DFT results

Formula; Space group; System; Functional; Energy of formation [eV]
Zr15SbO7N17; P1; neutral V_{N}, N-rich conditions; r²SCAN; 1.21